At the DFT (r2SCAN) level, P at the Σ5 (210)[001] symmetric tilt grain boundary in bcc Mo (one solute atom per 0.89 nm²) (remark: not checked against measurements) shows a surface segregation energy from a substitutional site in bulk Mo, solute left at its as-cleaved site (negative if bound) of -3.11 eV.